Simulation summary

At the HSE06 on r²SCAN geometries level, an O atom (bonded to 1 In, 1 Ga and 1 Zn; 3.17 Å from the defect) at an O vacancy (charge 0; the missing O was bonded to 1 In, 1 Ga and 1 Zn; nearest metals Zn at 1.6 Å, Ga at 1.9 Å, In at 1.9 Å, Ga at 2.6 Å and Ga at 3.0 Å) in amorphous InGaZnO4 (remark: such values missed their lab check; a learned potential made the glass) shows a ¹⁷O QCC (C_Q) of 5.36 MHz.